First-principles data

Within r²SCAN, the HfSc5N4 (11-2) surface (space group C2/m, no. 12) is found to have a surface energy of 1.36 J/m². Ti8C2N5 (space group Immm, no. 71) was studied in GGA-PBEsol, where its density equals 5.26 g/cm³, its energy above competing phases equals 7 meV/atom and its states at Fermi level equals 0.33 per eV per atom. Within r²SCAN, the InSrGe4N7 (10-12) surface (space group P63mc, no. 186) (remark: may be polar) is found to have a surface energy of 1.80 J/m². Within r²SCAN, the Pb3Zr4C2 (0001) surface (space group P3m1, no. 156) is found to have an adsorption energy of whole H2O in r2SCAN of -0.10 eV. Within r²SCAN+rVV10, the (100) surface of RhBi3 (space group Im-3) is found to have a work function of 4.39 eV. Mo3Na3Sb2As (space group P21/m, no. 11) (treated as non-magnetic) was studied in r²SCAN+rVV10, where its calculated band gap equals 0.00 eV. Within r²SCAN, the GaMo2N (20-21) surface (space group P63/mmc, no. 194) (remark: perhaps lowered by a distortion) is found to have a surface energy of 1.51 J/m². CuSi2N3 (space group Cmc21, no. 36) was studied in HSE, where its calculated band gap equals 3.46 eV. Within GGA-PBEsol, YScZrPbB3N (space group P-6m2) is found to have a density of 7.21 g/cm³, an energy above competing phases of 114 meV/atom and a states at Fermi level of 0.21 per eV per atom. Zr12Li23N23 (space group P1, no. 1) was studied in r²SCAN, where its formation energy equals -1.28 eV per atom. Within r²SCAN, Re4TiSi5 (space group Cmmm, no. 65) is found to have a calculated least direct gap of 0.62 eV. Ti4SnO10 (space group P-1) was studied in r²SCANh, where its formation energy equals -3.04 eV per atom.